Simulation summary

Calculations on a freestanding anatase-phase (I41/amd) TiO₂ nanosheet with (112) faces and 6 cation layers (with 1 NH3 taken up on each face per 29 Å² cell) with HSE06 on r2SCAN+rVV10 geometries (remark: not checked against measurements; these methods wrongly put other TiO2 phases below rutile) yield an energy relative to the bulk rutile (P42/mnm) phase and free NH3 at 0 K of -16.0 meV per cation and an energy of the crystal that it was cut from relative to the bulk rutile (P42/mnm) phase of -91.7 meV per cation.